DFT results

4H-SiC [P6<sub>3</sub>mc], interstitial N atom neighboring an interstitial N atom (N<sub>i</sub>–N<sub>i</sub>), 4H polytype, charge 0, C1 symmetry, local vibrational mode: the 3rd highest of 5 found about its light atoms; DFT (r2SCAN); mode KE fraction on one C (1.43 Å from defect N) 0.41; fraction of the mode's kinetic energy on the defect N atom that is closer to its nearest C 0.35; mode KE fraction on one C (1.46 Å from defect N) 0.07; fraction of the mode's kinetic energy on the defect N atom that is farther from its nearest C 0.06; mode KE fraction on one Si (1.65 Å from defect N) 0.04; polar angle θ of the displacement relative to c (defect N with the smaller minimum N–C distance) 70 °
the gas-phase dissociative electron attachment e⁻ + HfCl3(NEt2) → HfCl2(NEt2)⁻ + Cl; B2GP-PLYP-D3(BJ)//ωB97X-D3(BJ) (remark: not checked against measurements); E<sub>th</sub> (thermochemical, 0 K) 4.54 eV
gas-phase reaction Co(CO)3(NO) → Co(CO)3 + NO; RPBE//PBE0-D3(BJ) (remark: not checked against measurements); enthalpy change for the reaction at 298 K 253.7 kJ mol⁻¹
EtOH adsorbed on amorphous HfO2 with 6.7 F per nm², coverage 0.84 per nm², intact; r2SCAN+rVV10 (remark: one small patch, and a learned potential made the glass; the surface is metastable, as it has a lower form; a bond of the surface opens); deformation energy of the surface 0.34 eV; adsorbate contribution to the deformation energy 0.06 eV; interaction energy between the deformed adsorbate and the deformed surface -2.01 eV; non-local van der Waals contribution to the adsorption energy -0.23 eV
amorphous In-Ga-Zn oxide (In:Ga:Zn = 1:1:2), O atom (bonded to 2 Ga and 1 Zn; 2.93 Å from the defect) at interstitial H (charge -1; as H on metal; nearest metals Zn at 1.8 Å, In at 1.9 Å, Zn at 2.9 Å, Ga at 3.0 Å and Zn at 3.2 Å); DFT (r2SCAN) (remark: such values missed their lab check; a learned potential made the glass; usually not the lowest form at this charge); ¹⁷O quadrupole coupling constant (C_Q) 4.80 MHz; asymmetry η<sub>Q</sub> of the quadrupole coupling tensor 0.43
the aqueous cleavage of the Al-Sb bond of Al(OH)2(H2O)-SbH2 (a cluster model of AlSb) by HCl, 3 further explicit waters, etchant at 1 mol/L, its parts already together, a path on which the metal first binds the new group; ωB97M-V/SMD//B3LYP-D4 (remark: this method missed its lab check; includes the metal's uptake of water; the metal may hold too few waters); E<sub>el</sub>(reactant complex) − E<sub>el</sub>(separated reactants) -81.8 kJ mol⁻¹; electronic energy of the Al–Cl bond-forming first transition state with respect to the separated reactants -72.3 kJ mol⁻¹; first-intermediate electronic energy (after the metal binds a new group other than water, before bond cleavage) referenced to the reactants at infinite separation -82.2 kJ mol⁻¹; electronic energy of the aluminum–antimony bond cleavage transition state (TS2) referenced to the infinitely separated reactants -55.9 kJ mol⁻¹; electronic energy of the second intermediate relative to the separated reactants (with the bond broken and a new group other than water on the metal) -68.1 kJ/mol; electronic energy of the third transition state (hydrogen transfer) with respect to the separated reactants -54.8 kJ mol⁻¹
amorphous In-Ga-Zn-O (In:Ga:Zn = 5:1:6), In atom (bonded to 5 O; to 6 O without the defect; 2.53 Å from the defect) at an O vacancy (charge +2; the missing O was bonded to 4 In; nearest metals In at 1.7 Å, In at 2.1 Å, In at 2.3 Å, In at 2.5 Å and Zn at 3.2 Å); DFT (r2SCAN) (remark: such values missed their lab check, which had only other elements; a learned potential made the glass; includes a lasting rearrangement of the glass); ¹¹⁵In NMR quadrupolar coupling parameter C_Q -96 MHz; asymmetry η<sub>Q</sub> of the quadrupole coupling tensor 0.86
amorphous In-Ga-Zn-O (In:Ga:Zn = 1:3:2), Zn atom (neighbours O at 1.97, 1.98, 2.07 and 2.07 Å; nearest metal Zn at 3.04 Å; 2.32 Å from the defect) at an O vacancy (charge +1; the missing O was bonded to 1 In, 1 Ga and 2 Zn; nearest metals Ga at 1.6 Å, Zn at 1.9 Å, Zn at 2.3 Å, In at 2.7 Å and Ga at 3.5 Å); HSE06 on r2SCAN geometries (remark: not checked against measurements; a learned potential made the glass; the isotropic part lacks core polarization; this form is never the stable one in HSE06); isotropic HFCC of ⁶⁷Zn -5.1 MHz; ⁶⁷Zn hyperfine tensor eigenvalue closest to zero -4.3 MHz; ⁶⁷Zn hyperfine principal value (intermediate in magnitude) -5.2 MHz; zinc-67 principal hyperfine parameter A of largest magnitude -5.6 MHz
the first transition state in the aqueous oxidation of the Si-Ge bond of SiH(GeH3)(OH)-GeH3 (a cluster model of SiGe) by HO2⁻, 3 further explicit waters, etchant at 1 mol/L, multistep oxidation; at this point: Si-O forms; ωB97M-V/SMD//B3LYP-D4; Wiberg bond order between the central Si and the leaving Ge 0.93; IAO net charge q(Si) of the central atom 0.79 e; IAO partial charge of the leaving germanium atom 0.17 e; Si-O Wiberg bond order (forming bond) 0.16
Ru [P6<sub>3</sub>/mmc], A-B-A-B sequence of close-packed steps on the (0001)-oriented surface, unreconstructed, one layer high, from the vicinal (01-19) surface with terraces 10.5 Å wide, mean of two alternating steps; RPBE on rescaled PBEsol geometries (remark: such dipoles came out smaller than the few measured ones); dipole moment per step-edge period μ<sub>step</sub> (positive for a work function decrease) 0.183 D
TiN (100), bare, reaction [C2H5O]* + MoF6 → F* + [C2H5O]MoF5 at a full inhibitor layer of ethanol (bound by EtOH → C2H5O* + ½ H2; 6.7 per nm²), 1.78 nm² cell; optB88-vdW//r2SCAN+rVV10 (remark: not checked against measurements; from a constrained structure, not a true saddle; its electronic state is in doubt; the adsorbed precursor is ionized, so this holds only at about one per cell); activation barrier from the adsorbed state 1.50 eV
CH<sub>3</sub>CH(CH<sub>3</sub>)NC(CH<sub>3</sub>)NC(CH<sub>2</sub>)CH<sub>2</sub>* dissociation to CH<sub>3</sub>C(CH<sub>3</sub>)NC(CH<sub>3</sub>)NC(CH<sub>2</sub>)CH<sub>2</sub>* + H* at the (111) surface of copper; harmonic transition-state theory on rev-vdW-DF2 (remark: this method missed its lab check on barriers); log10(k<sub>f</sub>/s⁻¹) at 200 °C 1.7; log10(k<sub>f</sub>/s⁻¹) at 300 °C 3.7; log10(k<sub>f</sub>/s⁻¹) at 400 °C 5.1; common logarithm of the rate constant of the back reaction in s⁻¹ per site, at 300 °C and unit coverages 7.2
aqueous reaction HF + H16OSi10 (SMILES O[SiH]1[SiH]2[SiH2][SiH]3[SiH2][SiH]([SiH2]2)[SiH2][SiH]1[SiH2]3) → H17FOSi10 (SMILES O[SiH](F)[SiH]1[SiH2][SiH]2[SiH2][SiH2][SiH2][SiH]([SiH2]2)[SiH2]1), undissociated molecules at 1 mol/L in pure water, no explicit solvent; r2SCAN-D4/SMD//B3LYP-D4 (remark: checked against only a few measurements; the continuum hydrates HF too weakly); Gibbs free energy of reaction at 25 °C -87.3 kJ mol⁻¹
isolated neutral Zn–Pd diatomic system, lowest electronic state found, relative to the separate atoms; scalar-relativistic Hartree-Fock (remark: not checked against measurements); interatomic potential at 1.3 Å 39.70 eV; interatomic potential at 1.4 Å 24.94 eV; interatomic potential at 1.5 Å 15.57 eV; interatomic potential at 1.6 Å 9.608 eV; interatomic potential at 1.8 Å 3.395 eV; interatomic potential at 2 Å 0.930 eV
amorphous ternary oxide containing indium and gallium in a mole ratio of 3 to 1, metal with a share of the trapped electrons at an O vacancy holding one H (charge -1; with two electrons trapped on metals); LAK ΔSCF on r2SCAN geometries (remark: not checked against measurements; a learned potential made the glass; most sites may ionize in a larger cell; some sites include a lasting rearrangement of the glass; most sites are probably less stable than at charge +1); 1-sigma scatter of the In 3d core-electron binding energy shift (ΔCEBE) across 11 sites where the atom concerned is indium 0.31 eV
amorphous In-Ga-Zn-O (In:Ga:Zn = 1:4:1), In atom (bonded to 6 O; 3.98 Å from the defect) at an O vacancy (charge 0; the missing O was bonded to 1 In and 2 Ga; nearest metals Ga at 1.3 Å, Ga at 1.6 Å, In at 2.2 Å, In at 3.4 Å and Ga at 3.4 Å); DFT (r2SCAN) (remark: such values missed their lab check, which had only other elements; a learned potential made the glass); ¹¹⁵In NMR quadrupolar coupling parameter C_Q -140 MHz; asymmetry η<sub>Q</sub> of the quadrupole coupling tensor 0.41